| compound | symmetry | theory | result |
|---|---|---|---|
| BaCa2MnPHF4 | R3m | r2SCAN | spin-spiral energy gain over the lowest collinear state 16.2 meV per magnetic atom; twist rate of the spin spiral 297 ° per nm; spin-spiral period 12 Å; departure from collinearity between the closest mutually rotated neighbouring moments in the spiral 60 deg |
| Fe₄HfGe₂ | P4₂/mnm | r2SCAN | spin-spiral energy gain over the lowest collinear state 0.0 meV per magnetic atom; twist rate of the spin spiral 0 ° per nm; departure from collinearity between the closest mutually rotated neighbouring moments in the spiral 0.00 deg |